SrPbCl4 [P4/mmm]
functional: DD-RSH-CAM+SOC
theoretical minimum direct band gap: 5.859 eV

BaGeAs2O8 [C2/m]
functional: r²SCAN
theoretical minimum direct band gap: 3.795 eV

WAlO4 [C2/m], +1% biaxial strain in the (001) plane
functional: HSE
theoretical minimum direct band gap: 2.381 eV
strain energy: 2.739 meV atom⁻¹
mean in-plane normal stress in the tension-positive convention: 4.401 GPa

Sr2OI2 [Ibam], +2% biaxial strain in the (100) plane
functional: GGA-PBEsol
theoretical minimum direct band gap: 3.271 eV

Mg2H2O3 [P-3m1], -3% uniaxial strain along [11-20], other dimensions held
functional: rVV10
theoretical minimum direct band gap: 3.766 eV

NaLiMgS2 [P3m1]
functional: GGA-PBEsol
theoretical minimum direct band gap: 2.770 eV

ScIn2AlN4 [R-3m], +3.6% biaxial strain in the (0001) plane
functional: r²SCAN
theoretical minimum direct band gap: 1.986 eV

AuS (gold monosulfide) [C2/m], -2.25% biaxial strain in the (100) plane
functional: HSE06+D3
remark: doubtful
theoretical minimum direct band gap: 2.322 eV

YCuS2 [P3m1]
functional: DD-RSH-CAM
theoretical minimum direct band gap: 3.667 eV

YInAl2N4 [I-4]
functional: B3PW91
theoretical minimum direct band gap: 3.759 eV

B4P2AsSb [Amm2], at 2.5 GPa
functional: HSE
theoretical minimum direct band gap: 1.400 eV

Al4P3As [P-4m2], +0.8% uniaxial strain along [100]
functional: MN12-SX
theoretical minimum direct band gap: 2.213 eV

ScYN2 [Cmmm]
functional: HSE
theoretical minimum direct band gap: 1.101 eV

Ba2SrCaS4 [P2/m], +0.75% uniaxial strain along [100]
functional: LDA (VWN)
theoretical minimum direct band gap: 2.009 eV

Sr2Ca2SbBiO [I4mm], -2% uniaxial strain along [001]
functional: GGA-PBEsol
theoretical minimum direct band gap: 0.798 eV

Mg2Cd3S3Se2 [R3m]
functional: optB88-vdW
theoretical minimum direct band gap: 0.834 eV